First-principles data

formula, system, theory, remark, "log10 of the net rate per site in s⁻¹ at 150 °C, for this reaction in the absence of competing ones", "log10 of the net rate per site in s⁻¹ at 250 °C, for this reaction in the absence of competing ones", "log10 of the net rate per site in s⁻¹ at 350 °C, for this reaction in the absence of competing ones"
"methylated amorphous SiO2 (a model of SiOCH), with 2.8 Si-CH3 and 1.4 OH per nm²", "reaction [CHO2]* + Ru(tmm)(CO)3 → [CHO2]Ru(tmm)(CO)2* + CO (Ru(tmm)(CO)3 = tricarbonyl(trimethylenemethane)ruthenium) at a full inhibitor layer of HCOOH (bound by HCOOH + OH* → CHO2* + H2O; 1.4 per nm²), less one molecule per cell,, 1.45 nm² cell, gas at 10 Pa", transition-state theory on optB88-vdW//r2SCAN+rVV10, "not checked against measurements; from a constrained structure, not a true saddle; one patch of a glass that a learned potential made; the slab may have a lower form; with estimated vibrations", -15.1, -12.4, -10.5